Within BEEF-vdW on rev-vdW-DF2 geometries, an ordered monolayer of the carboxylic acid C9H18O2 (R-COOH → RCOO* + H*, R = octyl, H* on a surface anion) on uncovered (10-10) surface of hexagonal wurtzite-type ZnO (packing density 4.47 molecules/nm², 3 per supercell) (remark: this kind of calculation missed its lab check; such changes were mostly too negative) is found to have a work function shift ΔΦ on coating (vacuum-level step, excluding band bending) of -0.52 eV.

Within LAK ΔSCF on r²SCAN geometries, an O atom (bonded to 3 Hf at 2.06 to 2.17 Å; 2.7 Å from the defect's centre; 4.7 Å into the monoclinic HfO2(010) from the electrode's outer plane) at Ti on Hf's site (2.9 Å into the monoclinic HfO2(010) from the electrode's outer plane) in a stack of MIM structure with a monoclinic HfO<sub>2</sub>(010) dielectric, TiN(001) electrodes and 7.5 × 10¹⁴ cm⁻² of excess O (remark: atoms' shifts narrowly missed their lab check; one small model of the interface) is found to have an O 1s core-level shift relative to the same atom in the defect-free structure of -0.26 eV.

a Si vacancy with added H near the interface of pseudomorphic Si0.5Ge0.5 on Si(001) (3.4 Å into the Si from interface 1) was studied in r²SCAN (remark: one site in one model; not checked against measurements), where its binding energy of H relative to a free H atom (positive if bound), charge state +1 before and after binding equals 3.09 eV, its binding energy of H relative to a free H atom (positive if bound), charge state 0 before and after binding equals 3.10 eV, its binding energy of H relative to a free H atom (positive if bound), charge state -2 before and after binding equals 2.70 eV, its E<sub>b</sub> vs. free H atom (E<sub>F</sub> = E<sub>V</sub> of Si<sub>0.5</sub>Ge<sub>0.5</sub>, positive when bound) equals 3.10 eV, its energy released on binding a free H atom with the Fermi level in the middle of the Si<sub>0.5</sub>Ge<sub>0.5</sub> band gap equals 2.97 eV and its energy released on binding a free H atom with the Fermi level at the bottom of the Si<sub>0.5</sub>Ge<sub>0.5</sub> conduction band equals 2.76 eV.

Within r²SCAN, InGaZnO4 (R3m) with Sn on 4% of the Zn sites (4.9×10²⁰ cm⁻³) (crystal with Ga and Zn in separate layers, periodic array of neutral dopants, at the undoped r2SCAN lattice, no spin-orbit coupling) (remark: the same calculation in HSE06 missed its lab check; the mass is rough, as the band is strongly mixed) is found to have an electron effective mass from the plasma frequency of 0.364 m_0 and an unscreened plasma frequency of 1.93 eV.

interstitially incorporated Nb in amorphous Ni<sub>50</sub>Ta<sub>50</sub> (initially placed in the largest voids and relaxed, averaged over sites) was studied in PBEsol on r²SCAN geometries (remark: the same calculation in r2SCAN missed its lab check; a learned potential made the glass; other atoms move most in some hops; single hops understate the barrier to diffusion), where its lowest hopping barrier (single jump) equals 1.82 eV.

Within r²SCAN-D4//ωB97X-D3(BJ), the vapor-phase conversion of NbI<sub>5</sub> to Nb(N(CH<sub>3</sub>)<sub>2</sub>)I4 by protonolysis with HN(CH<sub>3</sub>)<sub>2</sub> (byproduct HI) (remark: the same calculation in ωB97M-V missed its lab check on transition metals' reaction enthalpies) is found to have an enthalpy change of the reaction at 298 K of -12.6 kJ/mol.

the reaction HCHO* → HCO* + H* on Ru(0001) precovered with 5.9 C2H5 per nm² (1.02 nm² cell) was studied in harmonic transition-state theory on RPBE//rev-vdW-DF2 (remark: the layer rearranges into a higher form than its reference, and a lower one may exist; an adsorbed state may be short-lived), where its log10 of the reverse reaction rate per site in s⁻¹ at unit coverages and 300 °C equals 8.1.

The ligand transfer F* + SiBr4 → Br* + SiFBr3, which hands Br to a top Hf atom (originally bonded to 5 F and 3 O) on fluorinated (-111)-oriented slab of monoclinic HfO<sub>2</sub> with 18.3 × 10¹⁴ fluorine atoms per cm² (1.31 nm² surface cell) was studied in transition-state theory on r²SCAN+rVV10 (remark: this method missed its lab check on barriers; a higher saddle may lie on the way; a lower path may exist; the products lie above the transition state; the starting site has a lower form; the surface is metastable, as it has a lower form), where its common logarithm of the reaction frequency per free site in s⁻¹ at 150 °C, gas supplied at 1 Torr equals -8.0, its common logarithm of the reaction frequency per free site in s⁻¹ at 250 °C, gas supplied at 1 Torr equals -6.4, its common logarithm of the reaction frequency per free site in s⁻¹ at 350 °C, gas supplied at 1 Torr equals -5.3, its log10 k (k in s⁻¹) at 150 °C, starting from the adsorbed state equals -1.5, its log10 k (k in s⁻¹) at 250 °C, starting from the adsorbed state equals 1.1 and its log10 k (k in s⁻¹) at 350 °C, starting from the adsorbed state equals 2.8.

Al on Ga's site next to Al on Ga's site in wurtzite GaN [P63mc] (charge 0) was studied in r²SCAN (remark: such values missed their lab check, which had only other elements), where its Ga 2p binding-energy shift from the defect-free crystal in the initial-state approximation (average of 4 atoms 2.7 Å from the defect center) equals 0.03 eV, its Ga 2p binding energy shift relative to defect-free bulk in the initial-state approximation (single atom 4.0 Å from the defect centre) equals 0.01 eV and its Ga 2p binding-energy shift from the defect-free crystal in the initial-state approximation (average of 2 atoms 4.6 Å from the defect center) equals 0.02 eV.

Within r²SCAN+rVV10, a Zr atom (in C4H12N2Zr; bonded to 2 N, and to 3 O of the surface) of the adsorbed product of the step O-H* + O-Zr(NMe2)3* → (O)2Zr(NMe2)2* + HNMe2 (earlier: Zr(NMe2)4 binds at O-H and loses NMe2 as HNMe2) on hydroxylated (0001) surface of hexagonal La<sub>2</sub>O<sub>3</sub> with 10.0 OH groups per nm² (surface coverage 0.83 nm⁻²) (remark: one of several forms of this termination; the surface is metastable, as it has a lower form; the product may have lower forms) is found to have a Zr-N bond length (min) of 2.12 angstrom, a max. Zr-N bond distance of 2.19 angstrom, a shortest Zr–O_surf bond distance of 1.95 angstrom, a largest Zr(adsorbate)–O(surface) bond distance of 2.26 angstrom and a perpendicular height above the outermost heavy atom of the adsorbate-free substrate of 1.0 angstrom.

Within r²SCAN ΔSCF on r²SCAN+rVV10 geometries, a Pt atom (bonded to 4 C, and to 2 Ru and Al of the surface) of intact adsorbed Pt(MeCp)Me3 on bare RuAl(110) (coverage 1.00 per nm²) (remark: its lab check passed, but had no case like this; partly dissociated, with a bond stretched by over 18%; its calibration, in a metal, may not carry over; at best metastable, as a reacted form is lower; less sure for a transition metal in a compound) is found to have a binding energy of the Pt 4f7/2 photoemission line (zero at the Fermi level, calibrated using one measured line) of 72.42 eV.

Within r²SCAN+rVV10 with HSE06 band edges, a substitutional bismuth impurity at the sulfur site in stibnite Sb<sub>2</sub>S<sub>3</sub> (Wyckoff position 4c, coordinated by 3 Sb at an average distance of 2.75 Å) (remark: spin-orbit coupling matters here, and is left out; a charge may not be stable; an unsure finite-size correction; this method missed its lab check) is found to have a transition level (+7/+5) above E<sub>v</sub> of 0.07 eV and a transition level (+7/+5) below E<sub>c</sub> of 1.76 eV.